Calculated properties

F in an interstitial position complexed with N at the O position in monoclinic hafnium(IV) oxide in P2_1/c (charge -1, spin 1/2, on the O site with 3 Hf at a mean 2.08 Å, about C1 symmetry, nucleus: Hf with 6 O at 2.07 to 2.31 Å, 1 N at 2.10 Å and 1 F at 2.25 Å, 2.1 Å from the atom with the most spin) was studied in HSE06 (remark: this charge is never the stable one; the isotropic part lacks core polarization), where its ¹⁷⁷Hf A-tensor eigenvalue of smallest magnitude equals 1.14 MHz, its ¹⁷⁷Hf A-tensor eigenvalue of intermediate magnitude equals 1.75 MHz and its principal component of A(¹⁷⁷Hf) with the largest absolute value equals 8.41 MHz.